- a shorted capacitor of wurtzite GaN (0001) between VO2-ended SrVO3(001) electrodes, 8 cation planes thick, cubic perovskite SrVO3 strained to fit the film, abrupt single-domain model: PBEsol with a finer k-mesh on r²SCAN+rVV10 geometries (remark: the same calculation in r2SCAN+rVV10 missed its lab check; an electrode reconstructed; sensitive to spin; a band edge is near the Fermi level in r2SCAN+rVV10, so carriers may spill into the film; includes any change in the interface's bonding) change in the electron barrier on polarization switching (pointing away from the electrode minus toward it) 1.46 eV
- wurtzite Al₀.₆₇Sc₀.₃₃N(0001) thin-film capacitor with its top and bottom Pt(111) electrodes shorted together, 8 cation planes thick, ordered alloy with zigzag chains of the rarer cation, fcc Pt strained to fit the film, abrupt single-domain model, with Nb in place of the metal of the electrode's first plane at its top interface, at the bottom electrode: PBEsol on r²SCAN+rVV10 geometries (remark: the same calculation in r2SCAN+rVV10 missed its lab check; an electrode reconstructed; includes any change in the interface's bonding) change in the electron barrier on polarization switching (pointing away from the electrode minus toward it) -0.42 eV